{"compound": "one Rh atom on free-standing monolayer 1H-MoS2 with a 21.8° tilt boundary of pentagons and heptagons, with S-S bonds", "system": "at the transition state for passing through", "method": "r2SCAN+rVV10", "distance from the sheet's mid-plane [Å]": 0.52, "Bader charge of Rh [e]": 0.21, "shortest Rh–S distance d_min [Å]": 2.26, "shortest Rh–Mo distance d_min [Å]": 2.64, "energy required to deform the sheet [eV]": 2.14}
{"compound": "one W atom on free-standing graphene with a 21.8° tilt boundary of pentagons and heptagons", "system": "at the transition state for passing through", "method": "r2SCAN+rVV10", "distance from the sheet's mid-plane [Å]": 0.24, "Bader charge of W [e]": 1.78, "Hirshfeld atomic spin moment, W [μB]": 0.91, "total spin moment M_tot [μB]": 0.89, "shortest W–C distance d_min [Å]": 1.93, "energy required to deform the sheet [eV]": 11.47}
{"compound": "one Ni atom on a free-standing 1H-MoSe2 monolayer with a top-bottom Se vacancy pair at the closest possible separation", "system": "transition-state structure for through-plane migration across the sheet", "method": "r2SCAN+rVV10", "remark": "the top is a crossing of two electronic states", "distance from the sheet's mid-plane [Å]": 0.47, "Bader charge of Ni [e]": -0.51, "shortest Ni–Mo distance d_min [Å]": 2.20, "energy required to deform the sheet [eV]": 2.39}
{"compound": "one aluminum atom on an unsupported 1T-ZrS2 monolayer with two sulfur vacancies, one on each side, at the closest possible distance", "system": "at its adsorption site", "method": "r2SCAN+rVV10", "remark": "this method missed its lab check", "distance from the sheet's mid-plane [Å]": 1.70}
{"compound": "one rhodium atom on an unsupported 1T-TiS2 monolayer with two sulfur vacancies, one on each side, at the closest possible distance", "system": "transition-state structure for through-plane migration across the sheet", "method": "r2SCAN+rVV10", "distance from the sheet's mid-plane [Å]": 1.41, "Bader charge of Rh [e]": -0.51, "shortest Rh–Ti distance d_min [Å]": 2.31, "shortest Rh–S distance d_min [Å]": 2.45, "energy required to deform the sheet [eV]": 1.38}
{"compound": "one sodium atom on an unsupported, defect-free monolayer of 1H-MoS2", "system": "at its adsorption site", "method": "r2SCAN+rVV10", "remark": "this method missed its lab check", "distance from the sheet's mid-plane [Å]": 3.59}
{"compound": "Pb adatom on porous free-standing graphene lacking one six-atom ring, with 6 in-plane O atoms taking the place of the rim atoms", "system": "at its adsorption site", "method": "r2SCAN+rVV10", "remark": "this method missed its lab check", "distance from the sheet's mid-plane [Å]": 0.00}
{"compound": "Bi single atom on suspended monolayer h-BN with a single V_B defect", "system": "at its adsorption site", "method": "r2SCAN+rVV10", "remark": "this method missed its lab check", "distance from the sheet's mid-plane [Å]": 1.58}
{"compound": "one Mn atom on unsupported perfect graphene", "system": "at its adsorption site", "method": "r2SCAN+rVV10", "remark": "this method missed its lab check", "distance from the sheet's mid-plane [Å]": 2.04}
{"compound": "single Ir atom on unsupported 1H-phase MoTe2 monolayer with one Mo atom removed", "system": "transition-state structure for through-plane migration across the sheet", "method": "r2SCAN+rVV10", "distance from the sheet's mid-plane [Å]": 1.86, "Bader charge of Ir [e]": -0.42, "Hirshfeld atomic spin moment, Ir [μB]": 0.41, "total spin moment M_tot [μB]": 1, "shortest Ir–Te distance d_min [Å]": 2.45, "energy required to deform the sheet [eV]": 1.16}
{"compound": "one Mo atom on a free-standing 1H-NbS2 monolayer with a top-bottom S vacancy pair at the closest possible separation", "system": "transition-state structure for through-plane migration across the sheet", "method": "rev-vdW-DF2", "distance from the sheet's mid-plane [Å]": 0.56, "Bader charge of Mo [e]": 0.16, "Hirshfeld atomic spin moment, Mo [μB]": 0.00, "total spin moment M_tot [μB]": 0, "shortest Mo–Nb distance d_min [Å]": 2.36, "shortest Mo–S distance d_min [Å]": 2.49}
{"compound": "Al single atom on pristine 1T-phase TiS2 monolayer, free-standing", "system": "transition-state structure for through-plane migration across the sheet", "method": "r2SCAN+rVV10", "distance from the sheet's mid-plane [Å]": 0.16, "Bader charge of Al [e]": 2.27, "Hirshfeld atomic spin moment, Al [μB]": 0.04, "total spin moment M_tot [μB]": 2.95, "shortest Al–S distance d_min [Å]": 2.13, "shortest Al–Ti distance d_min [Å]": 2.42}